Simulation summary

[PET-MAD corrected by r2SCAN, by classical dynamics] natisite-type TiNa2GeO5, element: Na, temperature: 600, vacancies: 2: Arrhenius activation energy of sodium diffusivity with 2% of sodium sites unoccupied from MD simulations using a DFT-corrected machine-learning potential = 0.40 eV